First-principles data

Task: estimate the r2SCAN result for orthorhombic La4Pt3Au (space group Pmm2, No. 25).
Answer: (ρλ)_max (worst transport axis) 20.9 ×10⁻¹⁶ Ω m²

Q: What does r2SCAN give for hexagonal Ce2Fe12P7 (space group P-6, No. 174)?
A: The (ρλ)_max (worst transport axis) is 264 ×10⁻¹⁶ Ω m² and the spin polarisation of the current is 1 %.

Q: What does r2SCAN give for tetragonal CrHfN (space group P4/nmm, No. 129)?
A: The (ρλ)_max (worst transport axis) is 189 ×10⁻¹⁶ Ω m².

Task: estimate the r2SCAN result for La2Sc3Si4 (space group P21/c).
Answer: (ρλ)_max (worst transport axis) 37.0 ×10⁻¹⁶ Ω m²

Q: What does r2SCAN give for VCoB (space group Cmcm)?
A: The (ρλ)_max (worst transport axis) is 12.7 ×10⁻¹⁶ Ω m² and the spin polarisation of the current is -1 %.

Task: estimate the r2SCAN result for monoclinic BaNiIn (space group C2/m, No. 12).
Answer: (ρλ)_max (worst transport axis) 56.9 ×10⁻¹⁶ Ω m²

Task: estimate the r2SCAN result for PdZn2Al6 (space group Immm).
Answer: (ρλ)_max (worst transport axis) 17.4 ×10⁻¹⁶ Ω m²

Task: estimate the r2SCAN result for monoclinic Ba5Cu2 (space group C2/c, No. 15).
Answer: (ρλ)_max (worst transport axis) 51.2 ×10⁻¹⁶ Ω m² and spin polarisation of the current 1 %

Q: What does r2SCAN give for monoclinic Ca3Au4Sb2 (space group C2/m, No. 12)?
A: The (ρλ)_max (worst transport axis) is 372 ×10⁻¹⁶ Ω m².

Task: estimate the r2SCAN result for orthorhombic NbFeSi (space group Pnma, No. 62).
Answer: (ρλ)_max (worst transport axis) 21.8 ×10⁻¹⁶ Ω m²

Task: estimate the r2SCAN result for tetragonal LaNiGeSi2 (space group I4mm, No. 107).
Answer: (ρλ)_max (worst transport axis) 57.4 ×10⁻¹⁶ Ω m²

Q: What does r2SCAN give for monoclinic Ag7In4Ga (space group C2/m, No. 12)?
A: The (ρλ)_max (worst transport axis) is 22.2 ×10⁻¹⁶ Ω m².

Task: estimate the r²SCAN+U result for orthorhombic Eu2BiFeO7 (space group Imma, No. 74).
Answer: (ρλ)_max (worst transport axis) 158 ×10⁻¹⁶ Ω m² and spin polarisation of the current 100 %

Task: estimate the r2SCAN result for orthorhombic Rh2IrGa4 (space group Cmmm, No. 65).
Answer: (ρλ)_max (worst transport axis) 27.6 ×10⁻¹⁶ Ω m²

Task: estimate the r2SCAN result for orthorhombic Sc2W3Si4 (space group Pnma, No. 62).
Answer: (ρλ)_max (worst transport axis) 79.6 ×10⁻¹⁶ Ω m²

Task: estimate the r2SCAN result for Zr5RhCu4 (space group P4/mmm).
Answer: (ρλ)_max (worst transport axis) 94.5 ×10⁻¹⁶ Ω m²